First-principles data

PW6B95-D3(BJ)//ωB97X-D3(BJ) run on homogeneous gas-phase protolytic reaction between WBr4I and HI producing WBr3I2 and HBr (remark: the same calculation in ωB97M-V missed its lab check on activation energies; strong spin-orbit coupling is left out) finished: activation enthalpy at 298 K (from separated reactants, doublet path) = 7.5 kJ/mol
r2SCAN with half a core hole run on amorphous multicomponent oxide with In, Ga and Zn cations in a mole ratio of 3:2:1, O atom (neighbours Ga at 1.86 Å (which has 4 O), In at 2.24 Å (5 O), In at 2.26 Å (7 O), In at 2.32 Å (5 O)), quenched, defect-free, sample ID 6, 1 eV broadening applied, energy calibrant: measured ZnO peak (remark: not checked against measurements; a learned potential made the glass) finished: peak cross-section of the O K-edge absorption (1st of 3 peaks) = 1.11 Mb, peak cross-section of the O K-edge absorption (2nd of 3 peaks) = 0.74 Mb, peak cross-section of the O K-edge absorption (3rd of 3 peaks) = 0.97 Mb
DFT-HSE06 run on ferroelectric orthorhombic hafnium(IV) oxide, pair made of Si on the Hf site and Si on the Hf site, charge +1, spin 1/2, about C1 symmetry, nucleus: Si with 4 O at 1.64 to 1.67 Å, part of the defect, 2.84 Å from the atom with the most spin (remark: a lower, rearranged state exists; the electron may be partly the host's own; the isotropic part lacks core polarization) finished: principal ²⁹Si hyperfine value (smallest in size) = 2.59 MHz, principal ²⁹Si hyperfine value (middle in size) = 3.44 MHz, principal ²⁹Si hyperfine value (largest in size) = 3.76 MHz
RPBE ΔSCF on r2SCAN+rVV10 geometries run on clean (110) surface of tungsten, C atom (in C2H4; bonded to 2 H and C, and to 3 W of the surface) of the adsorbed product of the step Et* → CH2=CH2* + H* (earlier: Et is adsorbed alone), 0.88 nm⁻² coverage (remark: not checked against measurements; the product may have lower forms) finished: core-level C 1s binding-energy shift (relative to C bonded to 3 H and C in gaseous C2H6, after adding the adsorbate-free surface's work function) = -1.37 eV
DFT-HSE06 run on O vacancy with added N near the Al2O3/4H-SiC(0001) interface, 0.8 Å into the amorphous Al2O3 from interface 1, the Si face (0001) of 4H-SiC against Al2O3 (remark: one site in one model; one charge is only metastable; the glass itself may hold the carrier; this method missed its lab check) finished: transition level above valence band of 4H-SiC (+1/0) = -0.57 eV
RPBE//r2SCAN+rVV10 run on Ge(100)-(2×1), with one I on each dimer atom, etch step (*Ge)2(*GeI)GeI + I2(g) → (*Ge)(*GeI)GeI2 + *GeI (I2 breaking the Ge-Ge back bond), 1.28 nm² cell (remark: r2SCAN+rVV10 missed its lab check on barriers; a barrierless path may exist; a higher saddle may lie on the way; a lower path may exist; the saddle may be that of another motion) finished: activation barrier (from the adsorbed state) = 2.96 eV, transition-state energy (relative to the separated reactants) = 3.02 eV, reverse barrier = 0.04 eV, overall barrier (largest rise from any state to a later one) = 3.02 eV
rev-vdW-DF2 on r2SCAN+rVV10 geometries run on OH-containing amorphous SiO2 (OH/Si molar ratio 1/6, cell composition Si36O75H6), one NO molecule, at the minimum-energy site of one simulation cell, centre 3.19 Å from the closest atom of the guest-free glass, closest contact N···O = 2.99 Å (remark: not checked against measurements; the glass is a bond-switching model; the search can miss sites where the gas takes an electron or reacts) finished: solution energy (from the free gas, negative if bound) = -0.31 eV
DFT-PBEsol run on F_i at the B20-CoSi(001)/Ti(0001) commensurate interface, solute coverage 1 atom per 1.15 nm², 6:15 coincidence cell, 0° rotation, Ti strained 3.4% and -0.5% (remark: the same calculation in r2SCAN missed its lab check; an idealized interface, with no sites tried inside the Ti; the partner has distorted; a lower, rearranged form isn't counted; the interface was relaxed in a higher electronic state; the conductor would break within itself first) finished: Rice-Wang change in the work of separation per solute atom (negative if embrittling) (solute on the Ti fracture surface) = -2.02 eV
PBEsol on HSE06 geometries run on α-Al2O3 (R-3c), interstitial Pt, charge +1, spin 1/2, about C1 symmetry, nucleus: O with 3 Al at 1.84 to 2.06 Å and 1 Pt at 2.05 Å, 2.05 Å from the atom with the most spin finished: isotropic ¹⁷O hyperfine coupling a = -36.2 MHz, axial ¹⁷O hyperfine coupling b (A∥ = a + 2b) = -16.8 MHz, quadrupole coupling eQVzz/h of ¹⁷O = -3.51 MHz, net spin on the atom (in its Voronoi cell) = 0.100 electrons
HSE06 on r2SCAN geometries run on free-standing single-layer hexagonal BN, one impact of a neutral 5 eV F atom, incident along the normal, aimed at a point 0.1 Å from the highest B atom, on a line that passes 0.10 Å from B at the top and 1.38 Å from N at the top, slab at 0 K, at the moment of the greatest force on the projectile (remark: not checked against measurements; one trajectory, not a mean) finished: potential energy (relative to the slab at rest and the projectile far away) = 3.61 eV
collision-limit rate theory on r2SCAN-D4//ωB97X-D3(BJ) run on homogeneous gas-phase protolytic reaction between MoO(NH2)Cl3 and NH3 producing MoO(NH2)2Cl2 and HCl (remark: the same calculation in ωB97M-V missed its lab check on rates; no saddle was found, and the real rate may be far lower; a second search found a slower path, over a saddle) finished: log10 of an upper bound on the rate constant in cm³ molecule⁻¹ s⁻¹ (100 °C, high-pressure limit) = -13.4, log10 of an upper bound on the rate constant in cm³ molecule⁻¹ s⁻¹ (200 °C, high-pressure limit) = -12.7, log10 of an upper bound on the rate constant in cm³ molecule⁻¹ s⁻¹ (300 °C, high-pressure limit) = -12.2, log10 of an upper bound on the rate constant in cm³ molecule⁻¹ s⁻¹ (400 °C, high-pressure limit) = -11.8
PW6B95-D3(BJ)//ωB97X-D3(BJ) run on product complex of the gas-phase ligand exchange Ta((CH3)3CN)(N(CH3)2)3 + BCl3 → Ta((CH3)3CN)(N(CH3)2)2Cl + BCl2N(CH3)2, multiplicity: singlet (remark: not checked against measurements) finished: enthalpy at 298 K relative to the separated reactants = -266.1 kJ/mol
DFT (LDA) run on rock-salt ZnO co-doped with 16.7 at.% Li and 16.7 at.% Y (cation basis), unstressed, disorder represented by a single Zn32Li8Y8O48 quasirandom cell (remark: the same calculation in r2SCAN+rVV10 missed its lab check) finished: energy relative to the wurtzite phase = 31.2 meV per formula unit
DFT-r2SCAN run on MgO (Fm-3m), Ga on Mg's site next to interstitial H, charge -2, atom: O with 5 Mg at 1.90 to 2.24 Å and 1 Ga at 2.32 Å, 2.1 Å from the defect finished: Bader charge of O (ground state) = -1.62 e, change in the Bader charge of O (from the perfect crystal) = 0.05 e
ωB97X-D3(BJ) run on gaseous NbF5(NCMe), name: (acetonitrile)pentafluoroniobium finished: largest F-Nb-N angle = 180 degrees
DFT-HSE06 run on gallium monoarsenide, pair made of a Ga-on-As antisite defect and an As-on-Ga antisite defect, charge -1, spin 1/2, about C3v symmetry, nucleus: As with 3 Ga at 2.46 Å and 1 As at 2.52 Å, with the most spin, mean of 3 alike (remark: this charge is never the stable one; the isotropic part lacks core polarization; in a test radical the isotropic part was over 25% off the all-electron value) finished: isotropic ⁷⁵As hyperfine coupling a = 270 MHz, axial ⁷⁵As hyperfine coupling b (A∥ = a + 2b) = 45.8 MHz
HSE06 ΔSCF run on 4H-SiC(11-20) surface covered with nitrided SiO2, N atom (bonded to 1 C at 1.55 Å and 2 Si at 1.78 to 1.80 Å; bonded to the added C; 0.9 Å into the 4H-SiC from the interface) at C on Si's site (charge 0; 0.9 Å into the 4H-SiC from the interface) in a stack (remark: atoms' shifts narrowly missed their lab check; one small model of the interface) finished: core-level N 1s binding energy (from the valence band maximum of 4H-SiC, calibrated to one measured line) = 396.44 eV
PBEsol ΔSCF on HSE06 geometries run on SiO2-on-silicon system with (001) substrate orientation, O atom (bonded to 2 Si at 1.64 Å with an angle of 154°; 3.8 Å from the defect's centre; 0.3 Å into the Si from the interface) at a Si dangling bond (backed by three Si, a model of the Pb1 centre) with added S (charge -1; at the interface) in a stack (remark: atoms' shifts narrowly missed their lab check; one small model of the interface; includes this model's interface dipole) finished: core-level O 1s binding-energy shift (relative to the mean line inside the amorphous SiO2 without the defect) = -1.74 eV, initial-state part of the O 1s shift (relative to the mean line inside the amorphous SiO2 without the defect) = -0.32 eV, final-state (screening) part of the O 1s shift (relative to the mean line inside the amorphous SiO2 without the defect) = -1.42 eV
optB86b-vdW on r2SCAN geometries run on Mo3Si (Pm-3n), Mo migration by the vacancy mechanism, self-diffusion (remark: not checked against measurements; an upper bound; activation energies built on it missed their lab check) finished: migration barrier (in all three dimensions) = 3.04 eV
r2SCAN ΔSCF run on a-InGaO (In:Ga = 1:2), O atom (neighbours Ga at 1.93 Å (which has 5 O), Ga at 2.04 Å (5 O), In at 2.28 Å (6 O), In at 2.32 Å (6 O)), pristine structure from quench run 4 (remark: not checked against measurements; a learned potential made the glass) finished: core-level O 1s binding-energy shift (relative to its element's mean in the defect-free film) = 0.38 eV
DFT-HSE06 run on β-trisilicon tetranitride, pair made of a Si-on-N antisite defect and Hf on the Si site, ground-state structure at each charge state q (remark: the pair may not be bound; not checked against measurements) finished: change in formation energy at a hydrostatic volume change of -1.5% (charge -1, Fermi level at the valence band top) = 338 meV, change in formation energy at a hydrostatic volume change of +1.5% (charge -1, Fermi level at the valence band top) = -342 meV, change in formation energy at -2% biaxial strain in the (001) plane (charge -1, Fermi level at the valence band top) = 669 meV, change in formation energy at +2% biaxial strain in the (001) plane (charge -1, Fermi level at the valence band top) = -729 meV, change in formation energy at -1% strain under uniaxial stress along [100] in the most favourable orientation (charge -1, Fermi level at the valence band top) = -32 meV, change in formation energy at +1% strain under uniaxial stress along [100] in the most favourable orientation (charge -1, Fermi level at the valence band top) = -186 meV
DFT-r2SCAN run on niobium(III) nitride (P-6m2), vacancy-assisted Rh migration, substitutional on the N site, paired with V_N (remark: this method missed its lab check; an upper bound) finished: activation energy of diffusion at a fixed vacancy concentration = 2.67 eV
optB88-vdW//rev-vdW-DF2 run on reaction Si3H8* → SiH3SiH2* + SiH3* on Si-terminated PtSi(011) (axes b < a < c) precovered with 15.8 Si per nm², surface cell area 1.58 nm² (remark: the same calculation in rev-vdW-DF2 missed its lab check on clean surfaces' barriers; the surface itself rearranges; the layer rearranges into a lower form than its reference; the search may have missed a lower arrangement of the layer) finished: reverse activation barrier from the separately adsorbed products = 2.72 eV
DFT-PBEsol run on antipolar orthorhombic (Pbca) ZrO2 with Y on 12.5% of the cation sites and compensating vacancies on 3.12% of the O sites, clamped to the polar phase's (001) plane at -2% biaxial strain, in its own lowest orientation, one quasi-random Zr28Y4O62 cell (remark: not checked against measurements; a more distorted form of the stress-free polar phase is lower) finished: energy relative to the polar Pca21 film = -44.5 meV per formula unit